Relaxed structures from a DFT study of La on Si's site near the interface of Si4O5N2 on Si(001)

They can include metastable forms and reference structures, such as a clean host or a free molecule. Learned potentials proposed many of the starting structures, and made any amorphous part.

A periodic cell (H6LaN22O54Si153, charge +1), relaxed in r2SCAN:
236
Lattice="11.5491 0 0 0 11.5491 0 -0.5436 -0.5228 28.8671" pbc="T T T"
O 10.854 7.356 0.204
O 0.47 11.23 0.264
O 3.336 11.294 0.332
Si 10.385 11.274 0.475
O 5.168 6.037 0.603
Si 4.589 7.556 0.646
Si 4.976 11.264 0.62
Si 2.068 3.567 0.708
O 9.745 2.809 0.775
Si 5.074 3.297 0.774
Si 9.405 7.449 1.011
Si 2.287 7.589 1.026
Si 8.496 3.837 1.096
Si 1.887 11.317 1.131
O 5.582 8.088 1.831
Si 9.791 1.552 1.914
Si 5.467 5.242 2.045
Si 9.556 9.546 2.005
Si 5.476 1.492 2.105
Si 1.813 5.543 2.061
Si 1.906 1.793 2.268
Si 5.554 9.676 2.288
Si 9.312 5.628 2.392
Si 1.852 9.409 2.41
Si 7.632 1.883 3.118
Si 7.616 9.716 3.411
Si -0.066 1.797 3.533
Si 11.423 5.542 3.455
Si 3.654 5.568 3.542
Si 7.314 5.712 3.529
Si 11.366 9.433 3.534
Si 3.748 1.697 3.673
Si 3.722 9.56 3.761
Si 7.595 0.03 4.799
Si 7.505 3.704 4.773
Si 11.351 7.489 4.843
Si 7.477 7.707 4.792
Si 3.714 3.68 4.931
Si 11.397 3.696 4.9
Si 3.723 7.519 4.906
Si 11.404 11.395 4.854
Si 3.676 11.429 5.091
Si 5.694 -0.093 6.239
Si 9.478 -0.076 6.195
Si 5.65 3.681 6.242
Si 9.427 3.712 6.188
Si 1.748 7.523 6.204
Si 9.41 7.551 6.17
Si 1.769 3.683 6.265
Si 5.632 7.591 6.253
Si 1.707 11.413 6.302
Si 9.438 9.502 7.526
Si 1.735 1.779 7.635
Si 5.633 1.782 7.622
Si 9.463 1.805 7.593
Si 1.76 5.627 7.601
Si 5.659 5.636 7.579
Si 9.424 5.642 7.564
Si 1.724 9.458 7.567
Si 5.629 9.514 7.594
Si 3.687 1.754 8.943
Si 3.709 5.636 8.939
Si 11.364 5.636 8.939
Si 3.659 9.506 8.902
Si 7.55 9.5 8.938
Si 11.359 9.502 8.914
Si 7.547 1.763 8.962
Si 11.374 1.783 8.975
Si 7.544 5.633 8.97
Si -0.169 -0.154 10.327
Si 3.659 -0.16 10.308
Si 7.531 -0.152 10.34
Si -0.171 3.701 10.306
Si 3.689 3.68 10.276
Si 7.528 3.684 10.289
Si -0.178 7.596 10.276
Si 3.674 7.598 10.271
Si 7.536 7.584 10.296
Si 9.442 3.643 11.626
Si 1.774 3.658 11.645
Si 5.605 3.682 11.636
Si 9.468 7.61 11.64
Si 5.593 7.661 11.627
Si 1.763 -0.166 11.703
Si 5.57 -0.163 11.675
Si 9.461 -0.153 11.695
Si 1.749 7.567 11.655
Si 9.477 5.614 12.843
Si 5.537 5.688 12.851
Si 5.567 1.758 13.02
Si 1.751 5.591 12.958
Si 1.745 1.758 13.069
Si 9.443 1.761 13.061
Si 1.803 9.462 13.084
Si 5.618 9.522 13.122
Si 9.448 9.495 13.083
Si 7.516 5.77 14.048
Si -0.218 5.429 14.246
Si 3.692 5.667 14.304
Si -0.189 1.702 14.443
Si 7.48 1.718 14.386
Si 3.679 1.807 14.435
Si -0.153 9.412 14.402
Si 3.711 9.454 14.528
Si 7.557 9.622 14.524
Si 7.322 3.852 15.285
Si -0.132 7.352 15.52
Si 7.524 7.543 15.592
Si 3.605 3.799 15.739
Si -0.19 -0.244 15.805
Si 3.737 -0.105 15.809
Si -0.273 3.603 15.832
Si 3.732 7.466 15.863
Si 7.616 -0.019 16.06
Si 9.056 3.841 16.755
Si 5.614 4.443 16.792
Si 9.48 7.061 16.77
Si 1.684 6.847 16.902
Si 5.771 6.795 16.947
Si 1.747 0.197 16.997
H 1.726 1.695 16.985
Si 1.695 4.355 17.055
Si 5.573 -0.052 17.315
N 9.277 5.409 17.413
Si 9.672 -0.059 17.472
O 8.289 2.74 17.779
O 1.378 7.791 18.209
O 5.357 10.098 18.208
O 6.029 3.95 18.335
N 5.632 1.337 18.423
N 9.762 7.617 18.399
O 9.447 10.208 18.438
O 10.23 1.074 18.543
O 1.967 3.708 18.543
O 6.259 6.967 18.507
Si 6.881 2.592 18.603
Si 9.684 5.996 18.95
Si 1.834 -0.061 19.319
Si 9.37 8.915 19.404
O 11.106 5.432 19.477
N 3.544 -0.122 19.601
O 3.415 8.642 19.555
Si 4.418 9.923 19.551
Si 1.806 8.347 19.655
Si 4.515 1.306 19.785
N 1.032 1.475 19.931
Si 7.114 7.059 19.886
N 1.161 9.966 19.938
Si 10.86 1.284 20.046
Si 1.899 3.031 20.023
N 7.783 8.658 20.003
O 7.366 2.325 20.112
N 8.464 5.931 20.123
N 3.464 2.517 20.557
O 1.337 7.096 20.669
O 10.366 8.992 20.729
O 7.543 -0.299 20.778
Si 0.425 5.697 20.833
O 5.403 9.696 20.814
O 10.095 2.465 20.855
H 6.124 6.835 20.94
O 10.652 -0.039 20.954
O 1.298 4.281 20.97
Si 7.01 9.746 21.056
Si -0.072 10.13 21.121
Si 7.01 1.176 21.224
N 5.334 1.133 21.338
Si 8.996 5.65 21.729
N 10.725 5.878 22.05
H 2.859 0.529 22.075
Si 3.849 1.608 22.062
Si 9.198 2.667 22.214
O 8.584 4.157 22.187
O 7.945 1.65 22.45
O 0.708 10.142 22.548
O 8.087 6.695 22.576
O 7.338 9.291 22.594
Si 7.237 7.843 23.314
O 5.647 7.476 23.364
O 10.121 2.465 23.501
O 3.927 2.047 23.633
H 1.141 4.637 23.84
Si 10.933 6.147 23.75
Si 1.041 10.789 24.021
O -0.088 0.356 24.2
O 10.746 7.715 24.172
N 0.832 5.469 24.327
O 3.234 8.159 24.327
O 2.482 -0.059 24.353
H 7.046 4.429 24.356
O 9.602 5.497 24.476
Si 4.707 7.577 24.674
Si 10.627 1.594 24.758
Si 3.55 1.046 24.899
N 7.832 7.776 24.93
N 0.873 9.488 25.105
N 7.103 4.953 25.222
Si 8.369 6.119 25.329
O 4.893 0.287 25.416
O 4.592 6.091 25.356
Si 10.888 8.808 25.367
O 9.772 9.979 25.383
Si 2.191 8.518 25.542
O 9.346 1.006 25.668
O -0.139 2.573 25.717
N 5.391 8.673 25.822
Si 1.25 5.58 26.011
Si 7.073 8.888 26.033
N 7.297 10.62 26.034
O 3.013 1.96 26.122
Si 8.938 -0.472 26.238
Si 5.685 5.196 26.162
O 1.805 7.107 26.204
O 2.416 4.515 26.398
Si 5.927 -0.036 26.637
O 2.955 9.408 26.653
N 5.014 3.733 26.776
O 10.784 8.124 26.828
Si 3.304 3.321 26.981
N -0.066 5.42 27.025
N 8.867 6.154 26.976
Si 4.45 9.142 27.166
O 6.473 1.372 27.267
La 10.171 3.432 27.303
O 6.26 6.072 27.422
Si 10.474 6.652 27.446
O 7.473 8.415 27.549
O 9.263 11.037 27.847
Si 5.988 2.813 27.871
Si 7.594 6.828 27.942
N 5.114 10.579 27.877
O 4.387 7.933 28.23
O 7.4 3.538 28.406
H 1.197 7.319 28.55
O 0.255 2.84 28.646
N 3.05 3.004 28.698

A periodic cell (H6LaN22O54Si153, charge -1), relaxed in r2SCAN:
236
Lattice="11.5491 0 0 0 11.5491 0 -0.5436 -0.5228 28.8671" pbc="T T T"
O 10.88 7.545 0.206
O 3.311 11.347 0.337
O 0.425 11.389 0.295
Si 10.335 11.497 0.505
O 5.13 6.052 0.599
Si 4.953 11.284 0.633
Si 2.081 3.564 0.736
Si 4.568 7.568 0.671
Si 5.131 3.315 0.78
O 9.677 4.801 0.985
Si 8.375 3.716 1.067
Si 2.277 7.619 1.06
Si 9.465 7.693 1.075
Si 1.859 11.396 1.143
O 5.599 8.109 1.815
Si 9.573 1.763 1.868
Si 5.488 5.241 2.022
Si 9.537 9.764 2.019
Si 5.508 1.5 2.121
Si 1.85 5.56 2.089
Si 1.882 1.837 2.316
Si 9.559 5.811 2.331
Si 5.553 9.691 2.294
Si 1.823 9.466 2.399
Si 7.595 1.662 3.29
Si 7.461 5.562 3.333
Si 11.372 1.88 3.439
Si 7.611 9.678 3.445
Si 3.701 5.602 3.543
Si -0.03 5.652 3.546
Si 11.348 9.523 3.543
Si 3.75 1.722 3.667
Si 3.706 9.585 3.749
Si 7.525 3.633 4.705
Si 7.533 7.584 4.696
Si 11.382 -0.053 4.83
Si 7.568 -0.067 4.888
Si 3.732 3.706 4.927
Si 11.401 3.731 4.886
Si 3.735 7.544 4.906
Si 11.396 7.587 4.884
Si 3.68 11.452 5.086
Si 9.488 -0.095 6.224
Si 5.683 3.69 6.213
Si 9.423 3.718 6.166
Si 1.781 7.586 6.232
Si 5.683 7.574 6.197
Si 9.421 7.562 6.159
Si 1.697 -0.09 6.279
Si 1.776 3.702 6.25
Si 5.668 11.42 6.285
Si 9.433 5.645 7.545
Si 9.461 9.495 7.539
Si 1.75 1.806 7.632
Si 5.645 1.79 7.608
Si 9.467 1.814 7.582
Si 5.67 5.639 7.555
Si 1.765 5.651 7.587
Si 1.742 9.512 7.578
Si 5.64 9.477 7.593
Si 3.702 1.774 8.938
Si 3.719 5.648 8.921
Si 11.369 5.645 8.929
Si 3.674 9.509 8.908
Si 7.56 9.501 8.939
Si 11.376 9.5 8.925
Si -0.169 1.796 8.965
Si 7.552 1.775 8.957
Si 7.55 5.646 8.956
Si -0.162 -0.143 10.323
Si 3.68 -0.148 10.301
Si 7.538 -0.144 10.334
Si -0.162 3.71 10.3
Si 3.698 3.696 10.271
Si 7.534 3.698 10.281
Si -0.159 7.596 10.281
Si 3.674 7.602 10.271
Si 7.547 7.59 10.296
Si 1.782 3.669 11.641
Si 5.612 3.698 11.633
Si 9.447 3.656 11.62
Si 9.478 7.614 11.638
Si 5.597 7.667 11.621
Si 1.776 -0.158 11.693
Si 5.581 -0.148 11.676
Si 9.469 -0.142 11.692
Si 1.759 7.562 11.664
Si 9.489 5.621 12.847
Si 5.548 5.702 12.854
Si 5.575 1.772 13.019
Si 1.762 5.592 12.97
Si 1.754 1.766 13.064
Si 9.448 1.774 13.059
Si 1.812 9.469 13.079
Si 5.626 9.531 13.117
Si 9.458 9.503 13.079
Si 7.525 5.781 14.047
Si -0.21 5.437 14.251
Si 3.703 5.675 14.31
Si -0.182 1.714 14.439
Si 7.486 1.735 14.385
Si 3.686 1.819 14.434
Si -0.144 9.421 14.398
Si 3.719 9.462 14.525
Si 7.564 9.629 14.519
Si 7.333 3.867 15.29
Si -0.125 7.363 15.525
Si 7.532 7.552 15.595
Si 3.615 3.808 15.746
Si -0.187 -0.236 15.802
Si 3.741 -0.097 15.808
Si -0.266 3.611 15.837
Si 3.738 7.476 15.868
Si 7.618 -0.009 16.055
Si 9.066 3.855 16.756
Si 5.622 4.452 16.797
Si 9.486 7.075 16.772
Si 5.777 6.804 16.948
Si 1.69 6.86 16.907
Si 1.749 0.204 16.997
H 1.732 1.702 16.996
Si 1.702 4.366 17.055
Si 5.575 -0.043 17.311
N 9.288 5.423 17.421
Si 9.671 -0.047 17.463
O 8.297 2.754 17.782
O 1.38 7.798 18.221
O 5.359 10.11 18.215
O 6.037 3.959 18.345
N 5.634 1.347 18.421
N 9.761 7.634 18.405
O 9.44 10.228 18.443
O 10.238 1.094 18.527
O 1.973 3.722 18.548
O 6.266 6.975 18.511
Si 6.888 2.599 18.601
Si 9.689 6.012 18.956
Si 1.833 -0.048 19.32
Si 9.363 8.932 19.405
O 11.112 5.452 19.489
N 3.544 -0.109 19.602
O 3.411 8.658 19.564
Si 4.417 9.937 19.555
Si 1.8 8.36 19.667
Si 4.519 1.32 19.783
N 1.032 1.489 19.932
Si 7.118 7.065 19.891
N 1.158 9.981 19.949
Si 10.857 1.309 20.032
Si 1.903 3.045 20.026
N 7.779 8.668 20.01
O 7.377 2.319 20.106
N 8.47 5.943 20.129
N 3.468 2.528 20.558
O 1.335 7.111 20.684
O 10.359 9.012 20.731
O 7.543 -0.3 20.796
O 10.096 2.49 20.845
O 5.399 9.706 20.82
O 10.63 -0.018 20.927
Si 0.424 5.707 20.851
H 6.124 6.839 20.941
O 1.302 4.293 20.973
Si 7.005 9.746 21.073
Si -0.088 10.159 21.121
Si 7.018 1.181 21.228
N 5.341 1.147 21.333
Si 8.996 5.662 21.74
H 2.871 0.534 22.066
Si 3.857 1.616 22.064
N 10.723 5.88 22.064
Si 9.208 2.684 22.217
O 8.577 4.167 22.183
O 7.957 1.66 22.447
O 8.083 6.711 22.57
O 7.32 9.285 22.608
O 0.665 10.208 22.554
Si 7.231 7.838 23.34
O 5.644 7.457 23.383
O 10.14 2.488 23.491
O 3.936 2.053 23.63
Si 10.923 6.158 23.773
H 0.998 4.547 23.945
Si 1.006 10.836 24.037
O 10.749 7.739 24.143
O 2.451 -0.021 24.324
O -0.104 0.408 24.263
O 3.232 8.144 24.32
H 7.056 4.441 24.404
N 0.804 5.452 24.358
O 9.584 5.526 24.488
Si 4.7 7.562 24.697
Si 10.577 1.644 24.804
Si 3.54 1.048 24.895
N 7.83 7.776 24.948
N 0.866 9.504 25.08
N 7.109 4.969 25.266
Si 10.875 8.836 25.342
O 4.846 0.207 25.364
O 4.603 6.089 25.401
Si 8.371 6.131 25.383
O 9.758 10.004 25.366
Si 2.177 8.521 25.524
O 9.264 1.015 25.617
O -0.244 2.636 25.779
N 5.374 8.662 25.835
Si 1.232 5.578 26.049
N 7.272 10.594 26.018
O 3.027 1.966 26.117
Si 7.056 8.873 26.055
Si 8.903 -0.456 26.229
Si 5.698 5.196 26.219
O 1.789 7.111 26.179
O 2.4 4.507 26.417
Si 5.871 -0.098 26.604
O 2.935 9.409 26.635
N 5.017 3.726 26.777
O 10.792 8.15 26.791
Si 3.308 3.321 27.007
N 8.881 6.189 27.02
N -0.064 5.458 27.09
O 6.374 1.312 27.186
Si 4.418 9.122 27.179
La 10.118 3.514 27.465
O 6.294 6.05 27.486
Si 10.484 6.712 27.479
O 7.45 8.416 27.568
O 9.245 -0.456 27.827
Si 6.009 2.756 27.834
N 5.078 10.552 27.876
Si 7.613 6.843 28.018
O 7.524 3.281 28.229
O 4.339 7.899 28.212
H 1.229 7.314 28.561
O 0.237 2.808 28.712
N 3.061 2.991 28.709

A periodic cell (H6LaN22O54Si153, net moment 1 μB), relaxed in r2SCAN:
236
Lattice="11.5491 0 0 0 11.5491 0 -0.5436 -0.5228 28.8671" pbc="T T T"
O 10.883 7.528 0.206
O 3.288 11.346 0.329
O 0.386 11.413 0.317
Si 10.298 11.485 0.491
O 5.11 6.036 0.585
Si 4.93 11.267 0.619
Si 2.046 3.562 0.719
Si 4.558 7.559 0.653
Si 5.087 3.286 0.775
Si 8.513 3.677 1.034
O 9.748 4.774 0.981
Si 2.268 7.614 1.043
Si 9.46 7.679 1.057
Si 1.838 11.394 1.141
O 5.582 8.089 1.809
Si 9.494 1.703 1.954
Si 5.473 5.225 2.002
Si 9.534 9.745 2.031
Si 5.458 1.478 2.124
Si 1.846 5.555 2.076
Si 1.853 1.837 2.306
Si 9.575 5.802 2.334
Si 5.531 9.674 2.28
Si 1.811 9.456 2.385
Si 7.524 1.637 3.344
Si 7.463 5.546 3.338
Si 7.589 9.666 3.432
Si 11.36 1.879 3.461
Si 3.697 5.579 3.539
Si 11.348 9.51 3.545
Si -0.02 5.646 3.556
Si 3.71 1.714 3.677
Si 3.69 9.573 3.741
Si 7.51 3.626 4.731
Si 7.529 7.576 4.685
Si 11.363 -0.071 4.835
Si 3.719 3.693 4.934
Si 11.389 3.729 4.901
Si 3.728 7.53 4.894
Si 11.394 7.578 4.891
Si 7.537 11.443 4.91
Si 3.656 11.435 5.084
Si 9.47 -0.108 6.229
Si 5.663 3.677 6.227
Si 9.415 3.705 6.181
Si 9.415 7.544 6.157
Si 1.78 7.571 6.233
Si 5.674 7.553 6.189
Si 1.68 -0.102 6.284
Si 1.766 3.693 6.26
Si 5.636 11.402 6.296
Si 9.447 9.479 7.54
Si 1.74 1.792 7.636
Si 5.634 1.774 7.615
Si 9.457 1.798 7.59
Si 1.757 5.641 7.594
Si 5.661 5.628 7.562
Si 9.423 5.635 7.553
Si 1.733 9.496 7.578
Si 5.63 9.455 7.593
Si 3.691 1.76 8.943
Si 3.709 5.635 8.927
Si 11.361 5.633 8.934
Si 3.664 9.49 8.908
Si 7.548 9.486 8.941
Si 11.366 9.482 8.922
Si 7.543 1.76 8.962
Si 11.373 1.781 8.97
Si 7.541 5.634 8.961
Si -0.169 -0.161 10.322
Si 3.676 -0.165 10.301
Si 7.53 -0.159 10.336
Si -0.17 3.697 10.302
Si 3.691 3.683 10.274
Si 7.527 3.685 10.284
Si -0.169 7.583 10.285
Si 3.664 7.588 10.276
Si 7.538 7.577 10.3
Si 9.44 3.642 11.621
Si 1.775 3.655 11.642
Si 5.605 3.685 11.635
Si 9.469 7.6 11.641
Si 5.588 7.655 11.623
Si 1.771 -0.175 11.692
Si 5.575 -0.162 11.678
Si 9.462 -0.158 11.692
Si 1.749 7.548 11.667
Si 9.481 5.607 12.847
Si 5.541 5.688 12.854
Si 5.57 1.759 13.019
Si 1.754 5.577 12.971
Si 1.749 1.75 13.062
Si 9.443 1.758 13.057
Si 1.806 9.455 13.08
Si 5.619 9.517 13.119
Si 9.45 9.489 13.081
Si 7.517 5.767 14.047
Si -0.217 5.421 14.25
Si 3.697 5.659 14.308
Si -0.187 1.698 14.436
Si 7.482 1.719 14.384
Si 3.681 1.804 14.431
Si -0.15 9.406 14.397
Si 3.713 9.448 14.525
Si 7.558 9.615 14.52
Si 7.327 3.851 15.288
Si -0.131 7.347 15.521
Si 7.524 7.538 15.594
Si 3.61 3.792 15.744
Si -0.19 -0.25 15.8
Si 3.738 -0.11 15.805
Si -0.271 3.595 15.834
Si 3.732 7.461 15.865
Si 7.615 -0.023 16.053
Si 9.061 3.838 16.753
Si 5.617 4.437 16.795
Si 9.481 7.058 16.767
Si 1.685 6.842 16.901
Si 5.77 6.788 16.947
Si 1.746 0.194 16.991
H 1.729 1.692 16.985
Si 1.696 4.351 17.051
Si 5.573 -0.058 17.309
N 9.282 5.406 17.416
Si 9.668 -0.062 17.46
O 8.293 2.737 17.779
O 1.376 7.779 18.215
O 5.356 10.096 18.211
O 6.033 3.945 18.341
N 5.633 1.333 18.419
N 9.757 7.618 18.399
O 9.436 10.212 18.438
O 10.234 1.077 18.525
O 1.965 3.71 18.545
O 6.257 6.96 18.51
Si 6.885 2.585 18.6
Si 9.684 5.997 18.951
Si 1.831 -0.061 19.312
Si 9.359 8.916 19.399
O 11.105 5.436 19.486
N 3.541 -0.123 19.599
O 3.409 8.643 19.558
Si 4.414 9.922 19.551
Si 1.799 8.345 19.657
Si 4.516 1.305 19.779
N 1.029 1.475 19.928
Si 7.112 7.053 19.887
N 1.154 9.966 19.932
Si 10.855 1.291 20.029
Si 1.899 3.031 20.021
N 7.776 8.654 20.006
O 7.373 2.309 20.106
N 8.466 5.931 20.125
N 3.464 2.515 20.552
O 1.332 7.098 20.678
O 10.356 8.994 20.725
O 7.54 -0.312 20.793
O 10.093 2.473 20.841
Si 0.423 5.695 20.843
O 5.395 9.692 20.817
O 10.633 -0.034 20.929
H 6.125 6.828 20.943
O 1.299 4.28 20.972
Si 7.001 9.734 21.065
Si -0.087 10.139 21.106
Si 7.013 1.168 21.225
N 5.336 1.134 21.332
Si 8.995 5.647 21.73
H 2.867 0.523 22.066
Si 3.852 1.607 22.056
N 10.722 5.869 22.061
Si 9.202 2.67 22.207
O 8.576 4.155 22.181
O 7.953 1.647 22.446
O 0.682 10.172 22.535
O 8.09 6.689 22.581
O 7.319 9.271 22.602
Si 7.231 7.824 23.328
O 5.646 7.437 23.38
O 10.134 2.482 23.486
O 3.927 2.049 23.624
Si 10.924 6.15 23.763
H 1.088 4.606 23.886
Si 1.01 10.812 24.011
O -0.121 0.369 24.217
O 10.731 7.726 24.152
O 2.444 -0.03 24.325
N 0.817 5.466 24.348
O 3.235 8.132 24.317
H 7.059 4.43 24.41
O 9.6 5.503 24.502
Si 4.703 7.55 24.69
Si 10.592 1.616 24.77
Si 3.533 1.043 24.884
N 7.829 7.766 24.942
N 0.865 9.491 25.07
N 7.12 4.95 25.277
Si 10.875 8.829 25.341
O 4.843 0.212 25.365
O 4.611 6.079 25.406
Si 8.376 6.126 25.372
O 9.757 9.997 25.376
Si 2.181 8.519 25.517
O 9.282 1.016 25.617
O -0.19 2.59 25.741
N 5.376 8.656 25.827
Si 1.249 5.587 26.031
Si 7.057 8.869 26.041
N 7.268 10.593 26.009
O 3.027 1.961 26.113
Si 8.898 -0.454 26.215
Si 5.704 5.187 26.222
O 1.807 7.113 26.192
O 2.406 4.508 26.411
Si 5.868 -0.101 26.597
O 2.938 9.414 26.626
N 5.019 3.719 26.793
O 10.799 8.155 26.799
Si 3.303 3.315 26.997
N 8.887 6.186 27.014
N -0.055 5.465 27.067
O 6.385 1.305 27.194
Si 4.419 9.117 27.166
La 10.153 3.527 27.345
O 6.299 6.035 27.496
Si 10.49 6.713 27.472
O 7.451 8.415 27.559
O 9.214 -0.441 27.826
Si 5.987 2.735 27.846
N 5.074 10.549 27.872
Si 7.617 6.843 28.003
O 4.34 7.893 28.202
O 7.505 3.265 28.287
H 1.22 7.304 28.544
O 0.201 2.816 28.692
N 3.036 2.98 28.701

A periodic cell (H6LaN22O54Si153, charge +1), relaxed in r2SCAN:
236
Lattice="11.5491 0 0 0 11.5491 0 -0.5436 -0.5228 28.8671" pbc="T T T"
O 10.96 7.366 0.228
O 0.355 11.307 0.329
O 3.246 11.311 0.35
Si 10.265 11.415 0.543
Si 2.296 3.99 0.642
O 5.163 6.069 0.587
Si 4.597 7.583 0.637
Si 4.899 11.28 0.627
Si 9.389 3.736 0.726
Si 5.169 3.356 0.789
Si 9.501 7.465 1.039
Si 2.298 7.663 0.99
O 1.585 2.654 1.09
Si 1.795 11.235 1.163
O 5.559 8.11 1.836
Si 9.452 1.704 1.936
Si 5.462 5.283 2.038
Si 9.514 9.583 2
Si 5.378 1.511 2.111
Si 1.743 5.716 2.106
Si 9.321 5.522 2.244
Si 5.515 9.697 2.301
Si 1.649 1.601 2.399
Si 1.787 9.369 2.442
Si 7.466 1.703 3.314
Si 7.58 9.661 3.427
Si 11.325 5.55 3.466
Si 3.653 5.594 3.526
Si 7.357 5.619 3.456
Si 3.61 1.753 3.641
Si 11.207 1.775 3.556
Si 11.293 9.433 3.554
Si 3.674 9.579 3.758
Si 7.455 7.619 4.738
Si 7.446 3.649 4.758
Si 7.507 -0.075 4.869
Si 3.649 3.708 4.93
Si 11.334 3.688 4.899
Si 3.671 7.538 4.909
Si 11.314 7.485 4.856
Si 11.298 11.382 4.886
Si 3.595 -0.087 5.066
Si 5.597 3.676 6.234
Si 9.365 3.701 6.191
Si 1.703 7.529 6.213
Si 9.361 7.521 6.17
Si 5.609 7.553 6.222
Si 1.706 3.686 6.263
Si 1.636 11.423 6.293
Si 5.595 11.416 6.261
Si 9.401 11.418 6.251
Si 1.696 1.778 7.634
Si 5.588 1.767 7.612
Si 9.421 1.788 7.594
Si 1.714 5.626 7.604
Si 5.612 5.621 7.579
Si 9.378 5.622 7.57
Si 1.683 9.464 7.567
Si 5.57 9.474 7.587
Si 9.393 9.458 7.553
Si 3.65 1.747 8.942
Si 3.666 5.626 8.94
Si 11.321 5.627 8.945
Si 3.614 9.48 8.907
Si 7.494 9.473 8.941
Si 11.324 9.478 8.923
Si 7.503 1.754 8.957
Si 11.336 1.775 8.975
Si 7.498 5.623 8.974
Si 3.637 -0.176 10.302
Si 7.499 -0.167 10.332
Si 11.353 -0.168 10.325
Si 3.663 3.669 10.277
Si 7.498 3.672 10.287
Si 11.353 3.69 10.308
Si 3.635 7.583 10.283
Si 7.5 7.57 10.306
Si 11.351 7.58 10.29
Si 1.752 3.649 11.645
Si 9.415 3.636 11.623
Si 5.581 3.674 11.636
Si 5.56 7.648 11.631
Si 9.44 7.599 11.642
Si 1.743 -0.18 11.698
Si 5.547 -0.171 11.673
Si 9.434 -0.164 11.69
Si 1.722 7.549 11.673
Si 9.463 5.604 12.845
Si 5.526 5.678 12.854
Si 5.558 1.749 13.017
Si 1.742 5.573 12.97
Si 1.737 1.746 13.064
Si 9.429 1.753 13.056
Si 1.789 9.455 13.091
Si 5.606 9.514 13.122
Si 9.435 9.487 13.084
Si 7.502 5.764 14.048
Si -0.23 5.419 14.242
Si 3.689 5.652 14.307
Si -0.196 1.698 14.434
Si 7.474 1.714 14.384
Si 3.675 1.801 14.429
Si -0.166 9.412 14.408
Si 3.705 9.447 14.53
Si 7.549 9.614 14.525
Si 7.326 3.846 15.287
Si -0.13 7.343 15.514
Si 7.525 7.535 15.598
Si 3.615 3.787 15.744
Si -0.183 -0.237 15.81
Si 3.753 -0.108 15.805
Si -0.269 3.595 15.828
Si 3.741 7.455 15.86
Si 7.635 -0.022 16.058
Si 9.069 3.835 16.745
Si 5.623 4.435 16.8
Si 9.488 7.051 16.762
Si 1.695 6.832 16.882
Si 1.764 0.209 16.983
H 1.741 1.706 16.976
Si 1.703 4.344 17.046
Si 5.778 6.787 16.956
Si 5.599 -0.05 17.302
N 9.284 5.4 17.416
Si 9.693 -0.047 17.486
O 8.315 2.73 17.775
O 1.406 7.777 18.194
O 5.389 10.098 18.197
O 6.052 3.947 18.344
N 5.669 1.333 18.425
N 9.787 7.605 18.393
O 9.493 10.205 18.439
O 1.978 3.709 18.544
O 6.272 6.961 18.521
O 10.238 1.073 18.588
Si 6.912 2.593 18.603
Si 9.705 5.988 18.944
Si 1.867 -0.059 19.297
Si 9.412 8.908 19.392
O 11.127 5.419 19.477
O 3.456 8.638 19.544
Si 4.452 9.925 19.537
N 3.576 -0.122 19.597
Si 1.847 8.343 19.627
Si 4.551 1.305 19.777
N 1.066 1.469 19.939
Si 7.144 7.067 19.884
N 1.196 9.96 19.896
Si 1.929 3.029 20.018
N 7.821 8.665 19.991
Si 10.899 1.268 20.076
O 7.407 2.346 20.117
N 8.495 5.935 20.135
N 3.498 2.517 20.551
O 1.381 7.094 20.652
O 10.413 8.97 20.718
O 7.59 -0.278 20.765
Si 0.466 5.701 20.812
O 5.444 9.708 20.8
O 10.164 2.441 20.933
O 10.71 -0.063 20.98
O 1.335 4.286 20.973
H 6.176 6.855 20.961
Si 7.051 9.767 21.028
Si -0.014 10.102 21.098
Si 7.054 1.194 21.222
N 5.376 1.14 21.332
Si 9.045 5.661 21.73
N 10.775 5.91 22.042
H 2.906 0.526 22.073
Si 3.89 1.611 22.05
O 8.66 4.17 22.226
Si 9.25 2.668 22.27
O 7.983 1.661 22.463
O 0.818 10.074 22.502
O 8.152 6.697 22.614
O 7.389 9.316 22.568
Si 7.284 7.877 23.288
O 5.701 7.497 23.353
O 3.974 2.051 23.622
O 10.126 2.496 23.613
H 1.396 4.882 23.698
Si 11.006 6.201 23.727
Si 1.102 10.752 23.966
O -0.097 0.264 24.064
O 10.756 7.752 24.182
O 2.493 -0.026 24.35
N 0.888 5.505 24.311
O 3.296 8.127 24.326
H 7.171 4.526 24.355
O 9.7 5.531 24.508
Si 4.78 7.576 24.679
Si 10.719 1.49 24.753
Si 3.601 1.048 24.883
N 7.873 7.841 24.908
N 0.936 9.475 25.075
N 7.278 4.972 25.261
Si 8.459 6.247 25.311
O 4.922 0.251 25.392
O 4.749 6.082 25.355
Si 10.955 8.819 25.401
Si 2.252 8.512 25.534
O 9.82 9.964 25.486
O 9.382 0.972 25.624
O -0.013 2.398 25.755
N 5.431 8.682 25.828
Si 1.348 5.588 25.985
Si 7.105 8.921 26.037
N 7.311 10.638 26.03
O 3.144 1.987 26.121
Si 5.839 5.213 26.195
O 1.915 7.101 26.222
Si 8.949 -0.462 26.275
O 2.556 4.539 26.292
Si 5.928 -0.044 26.646
La 9.868 3.676 26.568
O 2.992 9.427 26.634
N 5.189 3.741 26.782
O 10.955 8.108 26.849
Si 3.476 3.379 26.899
N 8.985 6.254 26.948
N 0.034 5.385 27
Si 4.477 9.149 27.166
O 6.472 1.346 27.283
O 6.396 6.072 27.465
Si 10.609 6.648 27.483
O 7.529 8.45 27.541
O 9.197 -0.44 27.882
Si 6.151 2.809 27.925
N 5.093 10.589 27.892
Si 7.714 6.878 27.967
O 4.411 7.921 28.201
O 7.638 3.366 28.37
H 1.218 7.37 28.51
N 3.154 3.172 28.613
O 10.198 3.324 28.748
